r2SCAN+rVV10 run on perovskite SrHfO3, stress-free, space group Pnma (remark: not checked against measurements) finished: O character of the VBM = 0.93, Hf contribution to the conduction band minimum = 0.83, Sr contribution to the conduction band minimum = 0.11, O contribution to the conduction band minimum = 0.06
r2SCAN+rVV10 run on bismuth-doped TiO2 anatase (2 Bi in place of titanium and 1 vacant oxygen site in 16 formula units), lowest in energy of the arrangements tried, relaxed to σij = 0, P-1 space group (remark: not checked against measurements; the anatase cell is partly reconstructed) finished: O character of the VBM = 0.71, Bi character of the VBM = 0.22, Ti character of the VBM = 0.07, Ti contribution to the conduction band minimum = 0.96
r2SCAN+rVV10 run on TiO2:In (rutile, 4 In_Ti + 2 V_O in 8 f.u.), lowest arrangement found, stress-free, space group Imma (remark: not checked against measurements; the rutile cell is probably only metastable) finished: O character of the VBM = 0.96, Ti contribution to the conduction band minimum = 0.83, O contribution to the conduction band minimum = 0.12, In contribution to the conduction band minimum = 0.05
r2SCAN+rVV10 run on Zn/Sb co-substituted anatase TiO2 with 1 Zn and 2 Sb on the Ti sublattice per 8 f.u., most stable configuration found, fully relaxed cell, P2 symmetry (remark: not checked against measurements) finished: O character of the VBM = 0.82, Zn character of the VBM = 0.13, Ti character of the VBM = 0.05, Ti contribution to the conduction band minimum = 0.98
r2SCAN+rVV10 run on rutile TiO2 with 1 Ti replaced by Hf in a supercell of 8 formula units, coherent (101) epitaxy on IrO2, no misfit relaxation, film symmetry P-1 (remark: not checked against measurements; for one orientation of the dopants) finished: O character of the VBM = 0.98, Ti contribution to the conduction band minimum = 0.94
r2SCAN+rVV10 run on rutile-phase TiO2, (001) film, +0.5% epitaxial strain, I212121 structure (remark: not checked against measurements; its symmetry isn't settled) finished: O character of the VBM = 0.96, Ti contribution to the conduction band minimum = 0.96
r2SCAN+rVV10 run on Ruddlesden-Popper Sr3Ti2O7, (001) film clamped to the lattice of SrRuO3, space group I4/mmm (remark: not checked against measurements) finished: O character of the VBM = 0.98, Ti contribution to the conduction band minimum = 0.94
r2SCAN+rVV10 run on rutile TiO2 with 1 Y for Ti and 1 interstitial H in 8 formula units, lowest arrangement found, stress-free, space group P1 (remark: not checked against measurements) finished: O character of the VBM = 0.98, Ti contribution to the conduction band minimum = 0.95, O contribution to the conduction band minimum = 0.05
r2SCAN+rVV10 run on perovskite CaTiO3 with 3 Y for Ca and 3 Al for Ti in 8 formula units, one quasi-random cell, stress-free, space group P1 (remark: not checked against measurements) finished: O character of the VBM = 0.92, Ti contribution to the conduction band minimum = 0.95
r2SCAN+rVV10 run on rutile TiO2 with 1 Ti replaced by Si in a supercell of 8 formula units, coherent (101) epitaxy on RuO2, no misfit relaxation, film symmetry P-1 (remark: not checked against measurements) finished: O character of the VBM = 0.98, Ti contribution to the conduction band minimum = 0.93, O contribution to the conduction band minimum = 0.06
r2SCAN+rVV10 run on (001) SrTiO3/SrHfO3 perovskite SL, 1 cation layers alternating with 1, unstressed Pc phase (remark: not checked against measurements; its symmetry isn't settled) finished: O character of the VBM = 0.97, Ti contribution to the conduction band minimum = 0.88, O contribution to the conduction band minimum = 0.09
r2SCAN+rVV10 run on rutile TiO2–HfO2 with (100) superlattice ordering, 3/1 cation-layer period, stress-free, P2 symmetry (remark: not checked against measurements) finished: O character of the VBM = 0.98, Ti contribution to the conduction band minimum = 0.92, O contribution to the conduction band minimum = 0.05